Q: What does DFT-HSE06 give for a Cr_Pb center in orthorhombic Rb₂PbO₃ (space group Pnma)?
A: The E(1+/0) - E_VBM is 2.56 eV and the E_CBM - E(1+/0) is 0.18 eV.